We ran PBE on a (0001)-oriented phenacite-type germanium nitride surface (t_film = 6.2 Å) and found that its ionization energy is 6.19 eV.
We ran HSE03 on the (110) surface of ThCl4 (space group I41/amd) (11.9 Å film) and found that its ionization energy is 8.97 eV.